Computed values

MgZrPd6 (space group P4/mmm); r2SCAN meta-GGA; Zr 4d contribution to N(EF) in states per eV per Zr atom: 0.61; Pd 4d contribution to N(EF) in states per eV per Pd atom: 0.55
As3 Cr1 Mo1 (space group C2/m); r2SCAN meta-GGA; Mo 4d contribution to N(EF) in states per eV per Mo atom: 0.67; Cr 3d contribution to N(EF) in states per eV per Cr atom: 0.71; As 4s contribution to N(EF) in states per eV per As atom: 0.020; As 4p contribution to N(EF) in states per eV per As atom: 0.24
Ca1 La4 Ru2 (space group P2_1/m); r2SCAN meta-GGA; Ca 3d contribution to N(EF) in states per eV per Ca atom: 0.32; La 5d contribution to N(EF) in states per eV per La atom: 0.64; La 4f contribution to N(EF) in states per eV per La atom: 0.053; Ru 4d contribution to N(EF) in states per eV per Ru atom: 0.30
Ga1 Zn5 (space group P4/mmm); r2SCAN meta-GGA; Zn 3d contribution to N(EF) in states per eV per Zn atom: 0.007; Ga 4s contribution to N(EF) in states per eV per Ga atom: 0.10; Ga 4p contribution to N(EF) in states per eV per Ga atom: 0.24
BaMg4Ge3 (space group P4/mmm); r2SCAN meta-GGA; Ba 5d contribution to N(EF) in states per eV per Ba atom: 0.077; Ge 4s contribution to N(EF) in states per eV per Ge atom: 0.005; Ge 4p contribution to N(EF) in states per eV per Ge atom: 0.13
Ag2 Y3 Zr1 (space group P4/mmm); r2SCAN meta-GGA; Y 4d contribution to N(EF) in states per eV per Y atom: 0.83; Zr 4d contribution to N(EF) in states per eV per Zr atom: 1.07; Ag 4d contribution to N(EF) in states per eV per Ag atom: 0.052
In1 Ir8 (space group I4/mmm); r2SCAN meta-GGA; Ir 5d contribution to N(EF) in states per eV per Ir atom: 1.18; In 5s contribution to N(EF) in states per eV per In atom: 0.020; In 5p contribution to N(EF) in states per eV per In atom: 0.066
Al2 Ga2 In1 (space group C2/m); r2SCAN meta-GGA; In 5s contribution to N(EF) in states per eV per In atom: 0.19; In 5p contribution to N(EF) in states per eV per In atom: 0.20; Ga 4s contribution to N(EF) in states per eV per Ga atom: 0.056; Ga 4p contribution to N(EF) in states per eV per Ga atom: 0.25; Al 3p contribution to N(EF) in states per eV per Al atom: 0.21
Sn3Te (space group P4/mmm); r2SCAN+rVV10; Sn 5s contribution to N(EF) in states per eV per Sn atom: 0.064; Sn 5p contribution to N(EF) in states per eV per Sn atom: 0.37; Te 5s contribution to N(EF) in states per eV per Te atom: 0.019; Te 5p contribution to N(EF) in states per eV per Te atom: 0.15
Ag1 Mg6 Ni2 (space group Immm); r2SCAN meta-GGA; Ni 3d contribution to N(EF) in states per eV per Ni atom: 0.52; Ag 4d contribution to N(EF) in states per eV per Ag atom: 0.028
La4GeSeS2 (space group P2/m); r2SCAN+rVV10; La 5d contribution to N(EF) in states per eV per La atom: 0.53; La 4f contribution to N(EF) in states per eV per La atom: 0.10; Ge 4s contribution to N(EF) in states per eV per Ge atom: 0.001; Ge 4p contribution to N(EF) in states per eV per Ge atom: 0.16; Se 4p contribution to N(EF) in states per eV per Se atom: 0.054; S 3p contribution to N(EF) in states per eV per S atom: 0.049
Sc2CoCuC (space group P4/mmm); r2SCAN meta-GGA; Sc 3d contribution to N(EF) in states per eV per Sc atom: 0.32; Co 3d contribution to N(EF) in states per eV per Co atom: 0.34; Cu 3d contribution to N(EF) in states per eV per Cu atom: 0.052; C 2p contribution to N(EF) in states per eV per C atom: 0.070
Pt12 Rh1 Sn3 (space group P4/mmm); r2SCAN meta-GGA; Rh 4d contribution to N(EF) in states per eV per Rh atom: 1.90; Pt 5d contribution to N(EF) in states per eV per Pt atom: 0.72; Sn 5s contribution to N(EF) in states per eV per Sn atom: 0.074; Sn 5p contribution to N(EF) in states per eV per Sn atom: 0.13
Ca2 Mg1 Te4 Y1 (space group P2/m); r2SCAN+rVV10; Ca 3d contribution to N(EF) in states per eV per Ca atom: 0.31; Y 4d contribution to N(EF) in states per eV per Y atom: 1.34; Te 5s contribution to N(EF) in states per eV per Te atom: 0.004; Te 5p contribution to N(EF) in states per eV per Te atom: 0.037
Ir6 Ti1 W1 (space group P4/mmm); r2SCAN meta-GGA; Ti 3d contribution to N(EF) in states per eV per Ti atom: 0.15; W 5d contribution to N(EF) in states per eV per W atom: 0.18; Ir 5d contribution to N(EF) in states per eV per Ir atom: 0.29
Ag2 Ni2 O6 Rh1 (space group C2/m); r2SCAN+U; Ag 4d contribution to N(EF) in states per eV per Ag atom: 0.14; Ni 3d contribution to N(EF) in states per eV per Ni atom: 0.20; Rh 4d contribution to N(EF) in states per eV per Rh atom: 0.92; O 2p contribution to N(EF) in states per eV per O atom: 0.25
Co1 Sc2 Si1 (space group Amm2); r2SCAN meta-GGA; Sc 3d contribution to N(EF) in states per eV per Sc atom: 0.50; Co 3d contribution to N(EF) in states per eV per Co atom: 0.67; Si 3p contribution to N(EF) in states per eV per Si atom: 0.33
Cu1 Rh4 Sc5 (space group P4/mmm); r2SCAN meta-GGA; Sc 3d contribution to N(EF) in states per eV per Sc atom: 0.33; Rh 4d contribution to N(EF) in states per eV per Rh atom: 0.18; Cu 3d contribution to N(EF) in states per eV per Cu atom: 0.12
Nd1 Zn5 (space group P6/mmm); r2SCAN meta-GGA; Nd 5d contribution to N(EF) in states per eV per Nd atom: 0.86; Zn 3d contribution to N(EF) in states per eV per Zn atom: 0.007
As1 Pd2 Se3 (space group C2/m); r2SCAN meta-GGA; Pd 4d contribution to N(EF) in states per eV per Pd atom: 0.30; As 4s contribution to N(EF) in states per eV per As atom: 0.056; As 4p contribution to N(EF) in states per eV per As atom: 0.46; Se 4p contribution to N(EF) in states per eV per Se atom: 0.29
Cu2 La1 Zn1 (space group Pnma); r2SCAN meta-GGA; La 5d contribution to N(EF) in states per eV per La atom: 0.84; La 4f contribution to N(EF) in states per eV per La atom: 0.12; Cu 3d contribution to N(EF) in states per eV per Cu atom: 0.081; Zn 3d contribution to N(EF) in states per eV per Zn atom: 0.008
La1 Ni1 Pd1 Sn2 (space group P4/nmm); r2SCAN meta-GGA; La 5d contribution to N(EF) in states per eV per La atom: 0.83; La 4f contribution to N(EF) in states per eV per La atom: 0.088; Ni 3d contribution to N(EF) in states per eV per Ni atom: 0.78; Pd 4d contribution to N(EF) in states per eV per Pd atom: 0.21; Sn 5s contribution to N(EF) in states per eV per Sn atom: 0.048; Sn 5p contribution to N(EF) in states per eV per Sn atom: 0.42
Fe8 Ta1 Zr3 (space group R3m); r2SCAN meta-GGA; Zr 4d contribution to N(EF) in states per eV per Zr atom: 0.55; Ta 5d contribution to N(EF) in states per eV per Ta atom: 0.84; Fe 3d contribution to N(EF) in states per eV per Fe atom: 0.45
Ba3Co4Ga4 (space group I-42m); r2SCAN meta-GGA; Ba 5d contribution to N(EF) in states per eV per Ba atom: 0.39; Co 3d contribution to N(EF) in states per eV per Co atom: 0.75; Ga 4s contribution to N(EF) in states per eV per Ga atom: 0.035; Ga 4p contribution to N(EF) in states per eV per Ga atom: 0.43